Computed values

NaMgBeF₅ in C2/c, monoclinic was studied in r2SCAN meta-GGA, where its energy separation ΔE to the next valence band equals 0.00 eV.
Within r2SCAN+rVV10, HgAsP in Cm, monoclinic is found to have a Pugh's ratio B/G of 1.94, a v_l of 3.03 km/s, a shear sound velocity of 1.67 km/s, a v_m of 1.87 km/s, a Θ_D of 196 K and an amorphous limit of the lattice thermal conductivity of 0.44 W/mK.